PBEsol predicts that polar o-HfO2 co-doped on the cation sublattice with Al (6.25%) and Nb (6.25%) (Hf28Al2Nb2O64 SQS supercell, one configuration, matched to the polar phase's (001) plane at 0% biaxial strain, own lowest-energy orientation) (remark: not checked against measurements) has a smallest pseudocubic lattice constant of 4.980 angstrom, an intermediate axis length of the pseudocubic unit cell of 5.020 angstrom and a largest of the three pseudocubic cell lengths of 5.230 angstrom.
LAK on r2SCAN geometries gives an O atom (bonded to 1 In and 2 Ga; 2.44 Å from the defect) at interstitial H (charge -1; as H on metal; nearest metals Ga at 1.5 Å, Ga at 2.6 Å, Ga at 2.7 Å, In at 2.8 Å and Ga at 3.1 Å) in amorphous indium-gallium oxide (1:5 In:Ga) (remark: such values missed their lab check; a learned potential made the glass; usually not the lowest form at this charge; includes a lasting rearrangement of the glass) a NQCC C_Q for ¹⁷O of 4.99 MHz.
r2SCAN+rVV10 predicts that polar o-ZrO2 with 3.12% of the cations replaced by Zn and 1.56% of the O sites left vacant as compensation (Zr31ZnO63 SQS supercell, one configuration, matched to the polar phase's (001) plane at 0% biaxial strain, own lowest-energy orientation) (remark: not checked against measurements) has a total energy difference with respect to the Pca2_1 ferroelectric film of 0.0 meV per formula unit.
LAK on r2SCAN geometries gives an O atom (bonded to 2 Ga and 1 Zn; 2.94 Å from the defect) at an O vacancy holding two H (charge 0; as two H on metals; the missing O was bonded to 3 Ga; nearest metals Ga at 1.8 Å, Ga at 2.1 Å, Ga at 2.2 Å, Ga at 3.1 Å and Zn at 3.4 Å) in amorphous gallium-zinc oxide (5:1 Ga:Zn) (remark: such values missed their lab check; a learned potential made the glass) a NQCC C_Q for ¹⁷O of 4.28 MHz.
DD-PBE0 on HSE06 geometries predicts that O-site N next to O-site N in cubic Y2O3 (charge +3, spin 1/2, about C1 symmetry, nucleus: Y with 5 O at 2.15 to 2.31 Å and 1 N at 2.62 Å, 3.35 Å from the atom with the most spin) has an atomic spin population (Voronoi partitioning) of 0.013 electrons.
HSE06 gives an added P atom (bonded to 1 O at 1.61 Å and 2 Ge at 2.39 to 2.40 Å; 0.6 Å into the Ge from the interface) at a Ge dangling bond (backed by two Ge and one O) with P in place of the Ge (charge 0; 0.6 Å into the Ge from the interface) in a stack of SiO2 on Ge(001) (remark: one small model of the interface) an IAO-derived net atomic charge q(P) in the ground state of 0.48 e.
PBEsol on rescaled r2SCAN geometries (VASP) predicts that gallium on a cadmium site at an I2-type (0001) stacking fault in CdSe (P63mc) (charge q = +1, vs. the same site in the bulk on the polar fault's lower-energy side) (remark: not checked against measurements; uncertain by about 0.01 eV from the potential step across the fault) has a site energy at 0.4 Å from the fault center toward the cation face (cubic stacking) of 0.019 eV and an E_site (cubic stacking, 3.1 Å from the fault midplane toward the anion face) of -0.004 eV.
r2SCAN+rVV10//rev-vdW-DF2 predicts that the reaction SiN(CH3)2* → N(CH3)2* + Si* on Ru/Si-terminated CsCl-type RuSi(110) precovered with 6.2 C per nm² (0.97 nm² cell) (remark: the same calculation in rev-vdW-DF2 missed its lab check on clean surfaces' barriers; the surface itself rearranges; the saddle has no imaginary mode on a rigid slab; the layer rearranges into a higher form than its reference, and a lower one may exist; may include a further rebuilding of the surface; the barrier may be too low, as DFT didn't follow the whole path; the saddle is mainly another motion than the bond's breaking) has a reverse activation barrier from the separately adsorbed products of 1.44 eV.
HISS predicts that interstitial Ta in cubic GaAs (total magnetic moment 3 μB for q = +2 and 2 μB for q = +1) has a generalised configuration coordinate offset ΔQ between the +2 and +1 charge states of 2.77 amu^½ Å and a maximum atomic displacement between charge states +2 and +1 of 0.11 angstrom.
r2SCAN+rVV10 gives Au on Mo's site in 2H-MoSe2 (P63/mmc) a QTAIM charge of the Au atom with the defect in the +1 charge state of 0.03 e, a QTAIM charge of the Au atom with the defect in the 0 charge state of 0.03 e and a QTAIM charge of the Au atom with the defect in the -1 charge state of 0.04 e.
transition-state theory on r2SCAN+rVV10 predicts that the etch step (*Ge)2(*GeH)Ge(SH) + H2O(g) + H2O(g) → (*Ge)2(*GeH)Ge(OH) + H2O(g) + H2S(g) (H2O replacing SH, with a second H2O as the proton's relay) on Ge(100)-(2×1), with one SH and one H on each dimer, and every SH on the same side of the row (at a site where one Ge atom starts bonded to S at 2.26, Ge at 2.45, Ge at 2.46, Ge at 2.50 Å, 1.28 nm² cell) (remark: this method missed its lab check on barriers; the products lie above the transition state) has a log10 k (k in s⁻¹) at 25 °C, starting from the adsorbed state of -8.3, a log10 k (k in s⁻¹) at 250 °C, starting from the adsorbed state of 0.1 and a log10 k (k in s⁻¹) at 600 °C, starting from the adsorbed state of 4.6.
r2SCAN on PBEsol geometries gives a random distribution of Mo on the Ni sublattice of NiAl (Pm-3m) (6% of Ni sites, equivalent to 2.8 per 100 total lattice sites) an approx. Ni share of PDOS(EF) of 83 %, an approx. Al share of PDOS(EF) of 8 % and an approx. Mo share of PDOS(EF) of 9 %.
HSE06 on r2SCAN geometries gives an O atom (bonded to 1 Ga and 3 Zn; 3.56 Å from the defect) at interstitial H (charge +1; as a hydroxyl; nearest metals Zn at 2.4 Å, Zn at 2.6 Å, Zn at 3.1 Å, Ga at 3.1 Å and Zn at 3.1 Å) in amorphous gallium-zinc oxide (1:5 Ga:Zn) (remark: such values missed their lab check; a learned potential made the glass) a NQCC C_Q for ¹⁷O of 2.86 MHz.
rev-vdW-DF2 gives Sb in place of one N atom in the top plane of the N-terminated ε-TaN(10-11) surface (Sb relaxes off the site) (remark: this method missed its lab check on pure metals; metastable, as the impurity lies lower away from the site) a replacement energy of N by Sb (Sb from SbH3 gas − 3/2 H2, N to NH3 gas − 3/2 H2) of -0.68 eV and a segregation energy relative to the equivalent site 4.8 Å below the surface (negative if this site is favored) of -9.15 eV.
HSE06 predicts that substitutional Zn on an Hf site near the amorphous HfO2/amorphous InGaZnO4 interface (layer: amorphous HfO2, distance from interface 2: 1.3 Å, bonded atoms: 6 O) (remark: one site in one model) has a total spin magnetic moment (q = +1) of 1 μB, a nearest-neighbour distance of the Zn atom (Zn–O), q = +1 of 1.975 angstrom, an IAO atomic charge of Zn for the defect in charge state +1 of 1.51 e and a maximum Hirshfeld spin moment on a single atom (O), charge state +1 of 0.56 μB.
r2SCAN with semicore states predicts that an O atom (bonded to 2 In and 2 Zn at 2.01 to 2.25 Å) in amorphous indium-zinc oxide (2:1 In:Zn) (quenched sample no. 5, free of defects) (remark: such values missed their lab check; a learned potential made the glass) has a NQCC C_Q for ¹⁷O of 1.32 MHz.
transition-state theory with Eckart tunneling on ωB97M-V//ωB97X-D3(BJ) predicts that the gas-phase ligand-exchange reaction SnCl4 + BBr3 → SnBrCl3 + BBr2Cl (remark: not checked against measurements; part of the path wasn't followed, so the barrier may be higher) has a log10 per-collision reaction probability (HPL, 100 °C) of -12.0, a log10 per-collision reaction probability (HPL, 200 °C) of -10.6, a log10 per-collision reaction probability (HPL, 300 °C) of -9.7 and a log10 per-collision reaction probability (HPL, 400 °C) of -9.1.
PBEsol ΔSCF on HSE06+D3(BJ) geometries gives a Se atom (bonded to 3 W at 2.49 to 2.52 Å; 3.0 Å from the defect's centre; 1.7 Å into the monolayer WSe2 from the interface) at an O dangling bond (backed by two Hf) with Cl in place of the O (charge 0; 0.9 Å into the amorphous HfO2 from the interface) in a stack of amorphous HfO2 on monolayer WSe2 (remark: atoms' shifts narrowly missed their lab check; one small model of the interface) a Se 3d CLS referenced to the mean line inside the monolayer WSe2 without the defect of -0.16 eV, an initial-state part of the Se 3d shift (relative to the mean line inside the monolayer WSe2 without the defect) of -0.16 eV and a final-state (screening) part of the Se 3d shift (relative to the mean line inside the monolayer WSe2 without the defect) of 0.00 eV.
r2SCAN on r2SCAN+rVV10 geometries gives intact adsorbed SiMe3(NH2) on bare Cu(111) (coverage 1.14 per nm²) a work function after adsorption of 3.63 eV.
r2SCAN on HSE06 geometries gives C-site O next to Si-site Ti in 4H-SiC (4H phase, S = 1/2 center at the C h site and Si k site, net charge +1 e, local symmetry close to Cs) a sum of C atomic spin populations of 0.04 electrons, a sum of O atomic spin populations of 0.04 electrons, a sum of Si atomic spin populations of 0.11 electrons and a sum of Ti atomic spin populations of 0.81 electrons.
LDA on rescaled PBEsol geometries gives the [010] step on the (100) surface of Ni (Fm-3m) (obtained from the unreconstructed stepped (501) surface with single-layer steps and 8.7 Å terraces) (remark: such dipoles came out smaller than the few measured ones) a step-induced dipole moment μ per edge repeat (μ > 0 lowers the work function) of 0.184 D.
transition-state theory on HSE06-D3(BJ)//r2SCAN+rVV10 gives the reaction Cl* + H* → HCl(g) (recombinative desorption) at the two atoms of one dimer (Ge-Cl and Sn-H) on 2×1-reconstructed Ge(001), otherwise Cl-terminated (surface supercell of 2.56 nm²) (remark: r2SCAN+rVV10 missed its lab check on barriers; the products lie above the transition state) a log k (base 10, s⁻¹), 300 °C of 0.6, a log k (base 10, s⁻¹), 400 °C of 2.4 and a log k (base 10, s⁻¹), 500 °C of 3.8.
transition-state theory on RPBE with PBEsol's prefactor predicts that an isolated Co atom adsorbed at the B-type ledge of Ti(0001) (triangular microfacet geometry) (remark: the same calculation in r2SCAN+rVV10 missed its lab check on barriers; the prefactor is assumed, and may be tenfold off) has a push-out rate per path for descending the step at 25 °C of 1.5e+07 s⁻¹, a push-out rate per path for descending the step at 100 °C of 1.7e+08 s⁻¹, a push-out rate per path for descending the step at 250 °C of 2.9e+09 s⁻¹ and a push-out rate per path for descending the step at 400 °C of 1.4e+10 s⁻¹.
HSE06 predicts that the tetragonal (P42/nmc) phase of ZrO2 doped with Tb on 18.8% of cation sites, with 4.69% of the O sites vacant for charge compensation (stress-free, Zr26Tb6O61 SQS supercell, one configuration) (remark: not checked against measurements; the tetragonal cell is distorted, and is tetragonal only on average; nearer to cubic than to tetragonal; 4f levels left out) has a computed bandgap (counting any defect levels) of 5.4 eV.